Simulation summary

Task: estimate the r²SCAN+U result for Ta2VO6 (space group P42/mnm).
Answer: E_f -3.03 eV per atom

Task: estimate the r²SCAN+rVV10 result for PdB2O4 (space group I-42d, tetragonal).
Answer: magnetization M 0.00 Bohr magnetons per atom

Q: What does r²SCAN+rVV10 give for Ag7Bi8As9 (space group Pm, monoclinic)?
A: The E_f is 0.00 eV per atom.

Task: estimate the r2SCAN meta-GGA result for Ti2TaAu2C2 (space group R-3m, rhombohedral).
Answer: average volume per atom 13.7 Å^3/atom

Task: estimate the r2SCAN meta-GGA result for Ta2O5 (space group Pm-3m, cubic).
Answer: electron self-trapping energy 0.27 eV, self-trapped electron level depth 1.75 eV and small electron polaron binding energy on a metal or metalloid site 0.27 eV

Task: estimate the r²SCAN+rVV10 result for Li5SbTe (space group I41md).
Answer: magnetization M 0.00 Bohr magnetons per atom

Q: What does evGW0 give for YAgScGaO5 (space group P31m, trigonal)?
A: The calculated bandgap is 4.35 eV.

Q: What does HSE06 hybrid DFT give for NbCu2Au15In2 (space group C2/m, monoclinic)?
A: The calculated bandgap is 0.00 eV.

Task: estimate the r2SCAN meta-GGA result for BaSiO3 (space group R-3m, rhombohedral).
Answer: calculated bandgap 4.32 eV

Task: estimate the r²SCAN+rVV10 result for Mg3CrGa12As16 (space group I-43m, cubic).
Answer: bulk modulus B 67 GPa

Task: estimate the r2SCAN meta-GGA result for Ag2Te3O8 (space group P-1, triclinic).
Answer: shear modulus G 30 GPa and E 74 GPa

Task: estimate the r2SCAN meta-GGA result for KBa3Hf2NbO10 (space group Amm2).
Answer: calculated bandgap 1.59 eV

Task: estimate the HSE06+D3 result for ScAlTe3 (space group Cmc2_1, orthorhombic).
Answer: average volume per atom 29.4 Å^3/atom

Task: estimate the DFT (PBEsol) result for K6SrSi4O12 (space group C2/m, monoclinic).
Answer: theoretical density 2.78 g/cm3 and E_hull (compound itself excluded from the hull) 41 meV atom⁻¹

Task: estimate the r2SCAN meta-GGA result for Hf2Ge2AsTe (space group P4mm, tetragonal).
Answer: average volume per atom 19.8 Å^3/atom

Q: What does r2SCAN meta-GGA give for the (11-24) surface of TaMo3N6 (space group P63/mcm)?
A: The E_vac − EF is 4.94 eV.

Task: estimate the r²SCAN+rVV10 result for the (101) surface of Cu2AuPS4 (space group I-42m, tetragonal).
Answer: surface energy per unit area 0.38 J/m2

Q: What does r2SCAN meta-GGA give for the (021) surface of LiCu3ZnSi2S7 (space group Cc, monoclinic) (remark: may be polar)?
A: The surface energy per unit area is 0.53 J/m2.

Task: estimate the a learned potential result for LuP2O2N3 (space group P2_1/c, monoclinic) (pair: N O).
Answer: lowest two-atom swap energy from a machine-learned potential (MLIP-relaxed cells, no DFT relaxation) 1.50 eV and E(lowest other ordering) − E(crystal) from an ML potential (ML-relaxed cells without DFT relaxation, smallest cells only unless clearly negative in another) 43 meV atom⁻¹

Q: What does r2SCAN meta-GGA give for the (11-23) surface of Ba2GaNbO6 (space group P6_3/mmc, hexagonal)?
A: The surface energy per unit area is 1.16 J/m2.

Task: estimate the r2SCAN meta-GGA result for LaAlSi (space group I4_1md, tetragonal).
Answer: theoretical density 4.68 g/cm3, E_hull (compound itself excluded from the hull) -56 meV atom⁻¹, atomization energy per atom 4.81 eV per atom and density of states at the Fermi energy 0.11 per eV per atom

Task: estimate the r²SCAN+rVV10 result for SnO2 (space group P-3m1).
Answer: magnetization M 0.00 Bohr magnetons per atom

Task: estimate the r²SCAN+U result for LiNd3CuHf(SO4)4(TeO3)4 (space group P1, triclinic).
Answer: average volume per atom 14.2 Å^3/atom

Q: What does r²SCAN+rVV10 give for Li3ThSnAs3 (space group R-3m)?
A: The E_hull (compound itself excluded from the hull) is 0 meV atom⁻¹.

Q: What does r²SCAN, harmonic give for Ca2LaSbO6 (space group P2_1/c, monoclinic)?
A: The min ω_opt(Γ) (r2SCAN, < 0 if imaginary) is 50 cm-1, the frequency of the top phonon branch at Γ at the r2SCAN level, ignoring LO-TO splitting is 693 cm-1, the softest cell-doubling zone-boundary phonon in r2SCAN (imaginary frequencies given as negative) is -67 cm-1, the r2SCAN imaginary soft-mode frequency (most negative value, 0 if none) is -67 cm-1 and the highest frequency in the r²SCAN phonon dispersion is 704 cm-1.

Q: What does derived from HSE06, and from the study of doping limits (r²SCAN+rVV10, against HSE06's band edges) give for TlSbO2 (space group C2/c, monoclinic)?
A: The energy span from the hole-doping limit to the electron-doping limit is 1.38 eV.

Task: estimate the r²SCANh result for Zn14AuInS16 (space group I-42m, tetragonal).
Answer: E_f -0.93 eV per atom

Q: What does HSE06 hybrid DFT give for Ga2Te3 (space group P4_2/mnm, tetragonal)?
A: The calculated lowest direct bandgap is 1.22 eV.

Task: estimate the r2SCAN meta-GGA result for Sn2Ta2O7 (space group P21/c).
Answer: theoretical density 6.50 g/cm3, E_hull (compound itself excluded from the hull) 74 meV atom⁻¹ and atomization energy per atom 6.27 eV per atom
When Sn2Ta2O7 (sukulaite, Fd-3m) is measured, the density is 8.33 g/cm³ (synthetic).

Q: What does r2SCAN meta-GGA give for TaIrGe (space group F-43m, cubic)?
A: The magnetization M is 0.00 Bohr magnetons per atom.

Task: estimate the r²SCAN+rVV10 result for Fe6SnSe14 (space group P-1, triclinic) (spin-paired calculation).
Answer: calculated bandgap 0.34 eV

Q: What does r2SCAN meta-GGA give for SrAl2Si3S10 (space group P4/mcc, tetragonal)?
A: The E_f is -1.14 eV per atom.